formula, space group, case, functional, remark, ΔE_sub [eV]
Ba3Ru2NiO9, P-3m1, "Re substituting for Ru, 1 in 4", r2SCAN meta-GGA, not the ground state; doubtful, -2.57